InGaZnO₄ with an amorphous structure, O atom (bonded to 2 In and 1 Ga; 2.91 Å from the defect) at an O vacancy (charge 0; the missing O was bonded to 2 Ga and 1 Zn; nearest metals Ga at 1.6 Å, Ga at 1.6 Å, Zn at 2.0 Å, Zn at 3.8 Å and In at 3.8 Å) by HSE06 on r2SCAN geometries (remark: such values missed their lab check; a learned potential made the glass) => electric quadrupole coupling constant C_Q of the O-17 nucleus 4.87 MHz